HNCO on the bare copper (111) surface, coverage 1.14 per nm², intact / r²SCAN+rVV10 / shortest bond from adsorbate N to surface Cu: 2.02 Å / shortest bond from adsorbate C to surface Cu: 1.97 Å / largest change in C-N bond length on adsorption: 0.160 Å / largest change in C-O bond length on adsorption: 0.036 Å / largest change in N-H bond length on adsorption: 0.019 Å